Simulation summary

Compound & Space group & System & Theory & Remark & Theoretical band gap E$_{g}$ [eV] \\
\hline
Al4 Cr2 Zr1 & I4/mmm, No. 139 & (101) slab, 11.8 Å film & HSE & - & 0.0 \\
Ag1 Cl1 & - & (001) slab, about 8 Å thick, with Na for the outermost Ag & HSE & - & 3.5 \\
Ca6 Hf1 S3 Se5 & Fmm2, No. 42 & - & r²SCAN0 & - & 3.9 \\
Ga2 Mn1 O4 & C2/m, No. 12 & (010) slab, 6.0 Å film & HSE & not the ground state & 2.6 \\